Calculations on rhombohedral Ir4Rh(10-11) surface [R-3m] (film 4.7 angstroms in thickness) with mBEEF yield an E_vac − EF of 5.55 eV.
With MACE-MPA-0 (machine-learned potential), we obtain for Zr2Ni4GaSb [P-3m1] an enthalpy of formation of -0.59 eV/atom.
With SOGGA, we obtain for monoclinic Cd3SeTe2(010) surface [Cc] (film 20.2 angstroms in thickness) an ionisation energy of 5.26 eV.
With HISS, we obtain for Cd(In) in hexagonal Y3Rh2AuIn3 [P-62m] (x_Cd = 11.1%) a near-Fermi-level density of states (DOS, window half-width ≈ 0.4 eV) of 0.495 states/eV per atom.
Calculations on monoclinic Au4Sn2Bi3(010) surface [C2/m] (film 6.3 angstroms in thickness) with r²SCAN yield an avg. NN distance rNN of 2.791 angstrom, an extent of the slab's atomic coordinates along the surface normal of 4.937 angstrom and a shortest interatomic distance of 2.683 angstrom.
With mBEEF, we obtain for a (010) thin film of Y6N5F (approximately 10 Å thick, {110} in cubic notation, with indium replacing the outermost yttrium) a near-Fermi-level density of states (DOS, window half-width ≈ 0.2 eV) of 0.123 states/eV per atom.
With GGA-PBEsol, we obtain for tetragonal CrPt2Al [P4/mmm] a bulk modulus B0 of 208 GPa.
With DFT-LDA, we obtain for the (110) surface of Rb4Hg2O [C2/m] (12.3 Å film) a near-Fermi-level density of states (DOS, window half-width ≈ 0.2 eV) of 0.449 states/eV per atom.
Calculations on HfSn2PtSe8 [Cm] with HSE06+D3 yield a theoretical Eg (direct) of 1.654 eV.
Calculations on tetragonal La2PdO2(100) surface [I4/mmm] (film 9.9 angstroms in thickness) with r²SCAN+D3(BJ)-ATM yield a surface energy γ of 1.04 J m-2.
With rVV10, we obtain for a two-dimensional (2D) nanosheet of monoclinic MgBrAt [C2/m] (1L nanosheet) a cleavage energy Ecl of 0.26 J m-2.
Calculations on cubic Au12Zn3Cu [Im-3m] with PET-OMat-S (machine-learned potential) yield an enthalpy of formation of -0.12 eV/atom.
With BLYP, we obtain for MoW3Pt4 [Fmm2] (remark: doubtful: it includes the strain energy of another functional's geometry) an enthalpy of formation of -0.19 eV/atom.
Calculations on Sb(Pb) (site 2 of 3) in orthorhombic ordered PbSe0.25Te0.75 [Pmmm] (1 of 16 replaced) with HSE (remark: doubtful) yield a substitutional energy of 1.48 eV.
With SevenNet-0 (machine-learned potential), we obtain for Pd2Pt6In [Imm2] a speed of sound (shear waves, polycrystal) of 1.565 km/s and a θD from elastic constants of 208.9 K.
Calculations on rhombohedral Sc4RhPd2Ag [R-3m] with SevenNet-0 (machine-learned potential) yield a C44 of 8.01 GPa, a VRH Poisson's ratio of 0.454, a longitudinal sound velocity vl (polycrystalline) of 4.106 km/s, a speed of sound (shear waves, polycrystal) of 1.195 km/s and a θD from elastic constants of 153.6 K.
Calculations on tetragonal ordered Sr2Ag3Al0.5Ga0.5Sn4 [I-42m] with PET-OMat-S (machine-learned potential) yield an enthalpy of formation of -0.37 eV/atom.
With HISS, we obtain for monoclinic IrBi2(110) surface [C2/m] (film 7.8 angstroms in thickness) a near-Fermi-level density of states (DOS, window half-width ≈ 0.2 eV) of 0.427 states/eV per atom.
Calculations on H(O) (site 4 of 4) in monoclinic Ba2ZnSi2O7 [C2/c] (1 of 14 replaced) with r²SCAN yield a substitutional energy of 6.26 eV.
Calculations on Hf2MoO6 [C2/m] with GGA-PBEsol yield a cell volume per atom of 10.9 Å³ per atom.
With r²SCAN+SOC, we obtain for Ga(Al) in rhombohedral Mg3Zn8Al [R3m] (1 of 4 replaced) (remark: doubtful: it includes the strain energy of another functional's geometry) a substitutional energy of 0.03 eV.
With BEEF-vdW, we obtain for tetragonal Sc3Co2Pd(110) surface [P4/mmm] (film 4.4 angstroms in thickness) a near-Fermi-level density of states (DOS, window half-width ≈ 0.2 eV) of 0.936 states/eV per atom, a spin polarization ratio near the Fermi energy of -18.80 % and a largest on-site spin moment of 0.213 Bohr magnetons.
With r²SCAN, we obtain for Sc(Hf) in trigonal HfTa3C2 [P-3m1] (1 of 6 replaced) a unit cell dimension a of 6.294 angstrom, a c of 5.027 angstrom, an average of the 3 shortest interatomic distances from the doping site of 2.293 angstrom and a per-atom volume change ΔV/V0 of 0.027 %.
Calculations on rhombohedral MgCu2Zn4(0001) surface [R-3m] (film 6.2 angstroms in thickness) with PBEsol+D3(BJ) (remark: doubtful) yield a near-Fermi-level density of states (DOS, window half-width ≈ 0.2 eV) of 0.384 states/eV per atom.
Calculations on orthorhombic WCrB(100) surface [Immm] (film 6.1 angstroms in thickness) with HISS yield a near-Fermi-level density of states (DOS, window half-width ≈ 0.2 eV) of 0.514 states/eV per atom.
Calculations on V(Ta)^0 in tetragonal TaCo2Al5 [I4/mmm] (simulation box of 40 atoms) with MS-B86bl yield a near-Fermi-level density of states (DOS, window half-width ≈ 0.4 eV) of 0.302 states/eV per atom.
Calculations on V(Ge)^0 (site 4 of 6) in triclinic Ge6SSe4Te [P1] (simulation box of 24 atoms) with HSE yield a theoretical largest spacing between adjacent energy levels near the Fermi level of 0.503 eV and a theoretical energy gap between occupied and unoccupied states of 0.000 eV.
With BEEF-vdW, we obtain for V(Rh)^0 in orthorhombic RhPt2B [Pmmn] (simulation box of 32 atoms) a near-Fermi-level density of states (DOS, window half-width ≈ 0.4 eV) of 0.676 states/eV per atom.
With GGA-PBEsol, we obtain for monoclinic W3Ag2 [C2/m] a cell volume per atom of 15.9 Å³ per atom.
With GGA-PBEsol, we obtain for orthorhombic ordered Sb2Se0.5Te2.5 [Imm2] a near-Fermi-level density of states (DOS, window half-width ≈ 0.4 eV) of 0.578 states/eV per atom.
With rev-vdW-DF2, we obtain for Rh(Ge) in orthorhombic Cu2GeS3 [Imm2] (1 of 5 replaced) a near-Fermi-level density of states (DOS, window half-width ≈ 0.4 eV) of 0.256 states/eV per atom.
With GGA-PBEsol, we obtain for Sn(Sb) in monoclinic Ca2ScSbO6 [P2_1/c] (1 of 4 replaced) a substitutional energy of 1.88 eV.